DFT (r2SCAN) run on La₂PdZnAs₂O₂ [P-4m2], +0.8% biaxial strain in the (110) plane finished: volume = 19.0 Å³/atom
DFT (LDA) run on La₆AlInC₂ [Fm-3m] finished: volume = 27.1 Å³/atom
PBEsol+D3(BJ) run on Na2TeBr6 [Fm-3m] finished: volume = 29.5 Å³/atom
DFT (LDA) run on Mo₃In [Pm-3n] finished: formation energy = 0.11 eV/atom
DFT (PBEsol) run on TaTi₄VC₃ [P3m1] finished: formation energy = -0.61 eV/atom
GFN1-xTB (tight binding) run on SnGe2Si5 [Pmm2], -2.4% biaxial strain in the (100) plane finished: energy relative to the unstrained cell = 11.52 meV/atom, mean in-plane stress, positive in tension = -3.007 GPa
rev-vdW-DF2 run on LaYInCd [F-43m] finished: volume = 28.5 Å³/atom
DD-RSH-CAM run on SOI₂ [P2₁/m], on the lattice of SOBr2 finished: calculated band gap = 1.62 eV
hybrid DFT (HSE06) run on AgGaSn [Fmmm], on the lattice of CuGaSn finished: density of states within about 0.2 eV of the Fermi level = 0.328 states/eV per atom
DFT (r2SCAN) run on AgAl₂AsSe₂ [I-4m2] finished: volume = 24.1 Å³/atom
r2SCAN+rVV10 run on Ga₂SeS [R3m] finished: calculated band gap = 1.63 eV
hybrid DFT (HSE06) run on LuScAu₂O₆ [P2/m], +4.5% biaxial strain in the (100) plane finished: volume = 14.3 Å³/atom
mBEEF run on BaPdAlSi₂ [I4mm] finished: density of states within about 0.2 eV of the Fermi level = 0.321 states/eV per atom
hybrid DFT (HSE06) run on RbIF2 [P63/mmc], on the lattice of CsIF2 finished: calculated smallest direct gap = 3.696 eV
DFT (PBEsol) run on La₂Cu₂Sn [Cmmm] finished: resistivity at 300 K = 71.4 μΩ cm
SevenNet-l3i5 (machine-learned potential) run on Cu4Mg2SiGeS8 [Pm] finished: formation energy = -0.66 eV/atom
DFT (r2SCAN) run on CdHgZn₃Se₅ [Imm2] finished: volume = 25.1 Å³/atom
r2SCAN+SOC run on MgHgZn₂Se₄ [P-4m2], -3% biaxial strain in the (001) plane finished: volume = 24.5 Å³/atom
GAM run on CuZnSn₂Sb₄ [I-4], at 4.5 GPa finished: density of states within about 0.2 eV of the Fermi level = 0.389 states/eV per atom
PBEsol+D3 run on LiH3SO [C2/m] finished: electron effective mass = 0.45 m_e
r2SCAN+D3(BJ)-ATM run on L12 Pd₃Ag finished: volume = 15.3 Å³/atom
DFT (PBEsol) run on L12 CrNi₃, +2% uniaxial strain along [001] finished: lowest optical phonon at the zone centre (negative if imaginary) = 209.5 cm⁻¹
hybrid DFT (HSE06) run on MgCu₂VTe₄ [I-42m], on the lattice of MgCu2SnTe4 finished: magnetic moment = 0.12 μB/atom
EAM (force field) run on TaMo4W [Amm2] finished: bulk modulus = 266 GPa